compound  symmetry  system  theory  remark  result
NbAlPb₂O₆  Fm3̄m, #225  -  PBEsol  -  lowest optical phonon at the zone centre (negative if imaginary) 18.34 cm⁻¹
Pr2Fe3CuB4  C222  -  PBEsol  without LO-TO splitting  top optical phonon 635 cm-1
TaNb₂HfN₄  P3m1, #156  -  LDA  -  energy of formation -1.64 eV/atom
ZnRh₂Mo  P4/mmm, #123  -  RPA@r2SCAN  -  energy of formation -0.32 eV/atom
MoSi  Pm3̄m, #221  -  r2SCAN  without LO-TO splitting  top optical phonon 284 cm-1
As₅P₃  P3m1, #156  -  rVV10  -  density of states within about 0.2 eV of the Fermi level 0.146 states/eV per atom
GeTiS2Se2  P3m1  -  r2SCAN+rVV10  -  volume 21.2 Å³/atom
AlBP₂  R3m, #160  +2% uniaxial strain along [0001]  HLE17  -  calculated smallest direct gap 1.964 eV
AuK₂As  Cmcm, #63  -  AK13  -  mean electron mass 0.47 m_e
MgCd3S3Se  P3m1  at 4 GPa  HSE06  -  lowest optical phonon at the zone centre (negative if imaginary) 29.87 cm⁻¹
AgAuS  P21/m  -1% biaxial strain in the (100) plane  SevenNet-l3i5+D3(BJ) (machine-learned potential)  -  energy relative to the unstrained cell 0.963 meV/atom; mean in-plane stress, positive in tension -0.708 GPa
Sc3InYN5  Imm2  -  r2SCAN  -  density 5.514 g/cm³; mean distance to the nearest neighbour 2.270 Å; lattice constant a 3.263 Å; lattice constant b 4.625 Å; lattice constant c 16.31 Å; mean distance from the Y site to its 6 nearest neighbours 2.362 Å
Pt₂BaAs  I4̄2d, #122  -3% uniaxial strain along [110]  HSE06  doubtful  density of states within about 0.2 eV of the Fermi level 0.205 states/eV per atom
IBr3  P-1  at 1 GPa  LDA  -  lowest optical phonon at the zone centre (negative if imaginary) 38.34 cm⁻¹
Ca3CdO4  Pmmm  -1.5% biaxial strain in the (001) plane, other dimensions held  v2-sregTM  -  calculated band gap 2.54 eV
GaNaSeTe  I2₁2₁2₁, #24  -  SevenNet-0 (machine-learned potential)  -  volume 30.8 Å³/atom
PdCu5  P-62m  -  PBEsol  -  phonon-limited resistivity at 300 K 2.9 μΩ cm
Mg2NiAu4  I4/mmm  -  r2SCAN  -  density of states within about 0.2 eV of the Fermi level 0.307 states/eV per atom
GaAl₂Rh₃Ir₃Sc₃  Imm2, #44  -  MACE-MPA-0 (machine-learned potential)  -  volume 15.2 Å³/atom
TaK₂SCl₅  I4mm, #107  -  rev-vdW-DF2  -  energy of formation -1.82 eV/atom
δ-Ni₃Nb  -  -  HSE06  -  lowest optical phonon at the zone centre (negative if imaginary) 137.4 cm⁻¹
MoHfS₃Te  P3m1, #156  -  r2SCAN+D3(BJ)  -  volume 21.3 Å³/atom
CoSn2  I4/mcm  -1.5% uniaxial strain along [110]  PBEsol  -  lowest optical phonon at the zone centre (negative if imaginary) 104.5 cm⁻¹
AlAg₂BS₄  I4̄, #82  +1.5% biaxial strain in the (001) plane, other dimensions held  optB88-vdW  -  energy relative to the unstrained cell 4.525 meV/atom; mean in-plane stress, positive in tension 2.361 GPa
AlBNP  Pmm2, #25  -3% biaxial strain in the (010) plane  HSE06  -  lowest optical phonon at the zone centre (negative if imaginary) 287.3 cm⁻¹
ordered AlTe₀.₅Se₀.₂₅S₀.₂₅  R3m, #160  -  PET-MAD-S 1.6+D3(BJ) (machine-learned potential)  without LO-TO splitting  top optical phonon 444 cm-1
ordered CdMnSe₀.₅Te₁.₅  P3m1, #156  on the lattice of Cd2Zn2SeTe3  PBEsol  without LO-TO splitting  top optical phonon 210 cm-1
ordered ZnAl₁.₅Ga₀.₅O₄  R3̄m, #166  -  PBEsol  -  energy of formation -2.48 eV/atom
InAg₂Au  Pmmm, #47  -  HSE06  doubtful: it includes the strain energy of another functional's geometry  energy of formation -0.12 eV/atom
In7As2Sb5  R3m  +1.5% uniaxial strain along [11-20]  PBEsol  -  lattice constant a 4.522 Å; lattice constant c 77.32 Å; density 5.625 g/cm³; mean distance to the nearest neighbour 2.742 Å; shortest distance from Sb to its first shell of neighbours 2.797 Å; longest distance from Sb to its first shell of neighbours 2.835 Å
ZrTiTe4  P2/m  -  LDA  without LO-TO splitting  top optical phonon 255 cm-1
BiLaO₂Te  I4mm, #107  -  r2SCAN  without LO-TO splitting  top optical phonon 408 cm-1